Simulation summary

Within r²SCAN, CaNbGe (P4/nmm, No. 129) is found to have a colour CIELAB (L*) of 74, a colour CIELAB (a*) of 4, a colour CIELAB (b*) of -7 and a colour CIELAB (C*) of 8.
ScTaAl (P4/nmm) was studied in r²SCAN, where its colour CIELAB (L*) equals 79, its colour CIELAB (a*) equals -1, its colour CIELAB (b*) equals 10 and its colour CIELAB (C*) equals 10.
Within r²SCAN, BaTiCuAs2 (I-4m2, No. 119) is found to have a colour CIELAB (L*) of 66, a colour CIELAB (a*) of -1, a colour CIELAB (b*) of -4 and a colour CIELAB (C*) of 4.
Y5Ru4Cu (P4/mmm, No. 123) was studied in r²SCAN, where its colour CIELAB (L*) equals 76, its colour CIELAB (a*) equals -5, its colour CIELAB (b*) equals 13 and its colour CIELAB (C*) equals 14.
PtTi6N4 (Cmcm, No. 63) was studied in r²SCAN, where its colour CIELAB (L*) equals 78, its colour CIELAB (a*) equals 2, its colour CIELAB (b*) equals 3 and its colour CIELAB (C*) equals 3.
ZrPd6Si4 (P-6m2, No. 187) was studied in r²SCAN, where its colour CIELAB (L*) equals 75, its colour CIELAB (a*) equals 0.00, its colour CIELAB (b*) equals 1 and its colour CIELAB (C*) equals 1.
Within r²SCAN, YSc2Zr3N6 (C2/m) is found to have a colour CIELAB (L*) of 77, a colour CIELAB (a*) of 23, a colour CIELAB (b*) of 70 and a colour CIELAB (C*) of 74.
LaCu2Sn (Pmmn, No. 59) was studied in r²SCAN, where its colour CIELAB (L*) equals 75, its colour CIELAB (a*) equals 2, its colour CIELAB (b*) equals 9 and its colour CIELAB (C*) equals 9.